Computed values

[r2SCAN+rVV10] clean Mo(110) surface, surface Mo atom (bonded to H and 10 Mo, and to Si of the adsorbate; level with the adsorbate-free surface's top heavy atom; one of 2 alike) beside intact adsorbed SiH3(NEt2), adsorption density 0.89 nm⁻² (remark: at best metastable, as a reacted form is lower): molybdenum–hydrogen bond length = 1.82 Å, shortest Mo–Mo bond = 2.71 Å, max. Mo-Mo bond distance = 3.16 Å, surface–adsorbate Mo–Si bond length = 2.54 Å